First-principles data

Within r2SCAN, a neutral Ti vacancy in Zr3Ti3Ge2Si in P31m (27-atom cell, from the pure elements) is found to have a defect formation energy of 3.19 eV.